Simulation summary

Task: estimate the r2SCAN+rVV10 with HSE06 band edges result for Sn substituting for Te in O7 Se1 Te2 (Pmn21) (Δμ from equilibrium with the host's decomposition products) (remark: further charges may be stable).
Answer: E_form at the VBM (q = 0) 1.04 eV

Q: What does r2SCAN give for the Mössbauer signal from 197Au nuclei in Au2 Cu5 (C2/m)?
A: The nuclear quadrupole splitting of Au is 0.35 mm/s, the Vzz(Au) is 3.28 ×10²¹ V/m² and the (Vxx − Vyy)/Vzz at the Au site is 0.10.

Q: What does r2SCAN give for Hf2 In3 Ir2 Ti1 (Amm2)?
A: The Vzz(Hf) is 29.8 ×10²¹ V/m², the (Vxx − Vyy)/Vzz at the Hf site is 0.31, the Hf quadrupolar coupling magnitude is 2430 MHz and the maximum hafnium nuclear quadrupole resonance (NQR) frequency is 516 MHz.

Task: estimate the r2SCAN result for Rb2La2IrO7 (R-3c).
Answer: Vzz(Ir) 5.97 ×10²¹ V/m², (Vxx − Vyy)/Vzz at the Ir site 0.03, Ir quadrupolar coupling magnitude 118 MHz and maximum iridium nuclear quadrupole resonance (NQR) frequency 58.9 MHz

Task: estimate the r2SCAN + spin-orbit coupling result for MnN2Cl2 (C2/m).
Answer: anisotropy constant K 0.011 MJ/m³ and magnetic anisotropy energy (MAE) 0.0075 meV per magnetic atom

Q: What does HSE06 with a spin-orbit shift give for the 2D heterostructure bismuth oxybromide/In2Se3-tet?
A: The calculated Eg(In2Se3-tet) is 1.504 eV and the calculated Eg(BiOBr) is 3.008 eV.

Q: What does r2SCAN give for the Mössbauer signal from 193Ir nuclei in Ge2 Ir1 Pu1 Rh1 (I-4m2)?
A: The nuclear quadrupole splitting of Ir is -0.53 mm/s, the Vzz(Ir) is -3.45 ×10²¹ V/m² and the (Vxx − Vyy)/Vzz at the Ir site is 0.06.

Q: What does r2SCAN with HSE06 band edges give for a W antisite on the La site in La6 O12 W1 (R-3) (in the growth regime where the defect forms most readily)?
A: The E_form at the VBM (q = +3) is -7.89 eV, the E_form at the VBM (q = +2) is -4.64 eV, the E_form at the VBM (q = +1) is -1.03 eV, the E_form at the VBM (q = 0) is 2.78 eV, the E_form at the VBM (q = -2) is 12.08 eV and the E_form at the VBM (q = -3) is 16.38 eV.